{"formula": "wurtzite Zn0.67Mg0.33O with La on 4.17% of the cation sites and compensating vacancies on 2.08% of the cation sites", "case": "stress-free, one quasi-random Zn29Mg16La2O48 cell, single domain", "xc": "DFT (LDA)", "remark": "not checked against measurements", "elastic tensor component C11 [GPa]": 176, "elastic tensor component C12 [GPa]": 104, "elastic tensor component C13 [GPa]": 96, "elastic tensor component C33 [GPa]": 172, "elastic tensor component C44 [GPa]": 38}
{"formula": "polar orthorhombic (Pca21) Hf0.25Zr0.75O2 with Ca on 6.25% of the cation sites and compensating vacancies on 3.12% of the O sites", "case": "stress-free, one Zr23Hf7Ca2O62 SQS, monodomain, 1 = long axis, 3 = polarization direction with fluorite as the nonpolar reference", "xc": "r2SCAN+rVV10", "remark": "not checked against measurements", "elastic tensor component C11 [GPa]": 351, "elastic tensor component C22 [GPa]": 362, "elastic tensor component C33 [GPa]": 367, "elastic tensor component C23 [GPa]": 124, "elastic tensor component C13 [GPa]": 115, "elastic tensor component C12 [GPa]": 144}